PdAu in No. 166, under +0.8% of biaxial strain in the (0001) plane ({111} on the underlying cubic axes) | r2SCAN (remark: doubtful) | density of states within about 0.4 eV of the Fermi energy: 0.591 states/eV per atom
Cs2CuF6 in No. 225, Rb at the Cs position, 25% Rb | PBEsol (remark: doubtful: the average over energy may be far from the value at the Fermi level itself, and can even change the other way) | density of states within about 0.4 eV of the Fermi energy: 0.341 states/eV per atom | spin polarisation in the vicinity of the Fermi level: 80.94 %
Ba2TaSnO6 in No. 123, Bi at the Ta position, 1 in 4 | PBE | density of states within about 0.4 eV of the Fermi energy: 0.055 states/eV per atom
Ni3S4 in No. 141, Co at the Ni position (6-fold site), 1 in 12 | r2SCAN | density of states within about 0.4 eV of the Fermi energy: 0.473 states/eV per atom
face-centered cubic Au, neutral Au vacancy, 27-atom cell | r2SCAN (remark: doubtful: the k-mesh, or the interpolation on it, may be too coarse) | density of states within about 0.4 eV of the Fermi energy: 0.228 states/eV per atom
HfWN in P31m, C substituting for N (site 1 of 2), 16.7% C | PBEsol | density of states within about 0.4 eV of the Fermi energy: 0.298 states/eV per atom
Si4C3Ge in Amm2 | PBEsol | density of states within about 0.4 eV of the Fermi energy: 0.111 states/eV per atom
CaBe2Ge2 in No. 129, Ga at the Ge position (4-fold site), 12.5% Ga | PBEsol | density of states within about 0.4 eV of the Fermi energy: 0.134 states/eV per atom
Si4GeSn3 in No. 3 | PBEsol | density of states within about 0.4 eV of the Fermi energy: 0.082 states/eV per atom | G_Hill: 38.44 GPa | Hill Young's modulus E_H: 96.34 GPa
ZrSSe in No. 187, neutral Se-site vacancy, 24-atom cell | PBE+D3(BJ) | density of states within about 0.4 eV of the Fermi energy: 0.389 states/eV per atom
PtPdCo2Si4 in No. 6 | LAK | density of states within about 0.4 eV of the Fermi energy: 0.214 states/eV per atom
NbWS3Se, isolated sheet | LDA (remark: doubtful) | density of states within about 0.4 eV of the Fermi energy: 0.486 states/eV per atom
Ag5InSnSb in Pmm2, neutral Sn-on-In antisite, 32-atom cell | PBEsol | density of states within about 0.4 eV of the Fermi energy: 0.322 states/eV per atom
cubic Laves phase SrPd2 in Fd-3m | r2SCAN | density of states within about 0.4 eV of the Fermi energy: 0.390 states/eV per atom
SnPtSe4 in No. 164, Fe at the Sn position, 1 in 4 | r2SCAN (remark: doubtful) | density of states within about 0.4 eV of the Fermi energy: 0.292 states/eV per atom
Ta3NbC3Si in No. 71 | r2SCAN | density of states within about 0.4 eV of the Fermi energy: 0.416 states/eV per atom
hP12-WB2 | r2SCAN+rVV10 | density of states within about 0.4 eV of the Fermi energy: 0.261 states/eV per atom
Ni2PtFe3 in C2/m | PBE | density of states within about 0.4 eV of the Fermi energy: 0.994 states/eV per atom | spin polarisation in the vicinity of the Fermi level: -53.68 % | largest on-site spin moment: 2.716 Bohr magnetons | energy of mixing ΔE_mix (reference states: NiFe and PtFe, both in space group R-3m): -20.46 meV/atom
CuOsO3 in No. 167 | WC | density of states within about 0.4 eV of the Fermi energy: 0.706 states/eV per atom
SrZrIn6 in No. 123, Al at the In position (next to 8 In, 2 Sr and 2 Zr), 16.7% Al | LDA | density of states within about 0.4 eV of the Fermi energy: 0.484 states/eV per atom
RuCuAl4 in P4/mmm, neutral B interstitial, 24-atom cell | PBEsol | density of states within about 0.4 eV of the Fermi energy: 0.351 states/eV per atom
HfZrCN in No. 160, P at the C position, 1 in 7 | LDA | density of states within about 0.4 eV of the Fermi energy: 0.243 states/eV per atom
TiPtSi2 in Pm, neutral Pt vacancy (next to 4 Pt and 6 Si), 32-atom cell | PBEsol | density of states within about 0.4 eV of the Fermi energy: 0.639 states/eV per atom
ZrTiSi2 in No. 11, Zn at the Si position (next to 2 Si, 4 Ti and 3 Zr), under +1% of biaxial strain in the (100) plane (on the ordered crystal's own axes), 25% Zn | PBE | density of states within about 0.4 eV of the Fermi energy: 0.599 states/eV per atom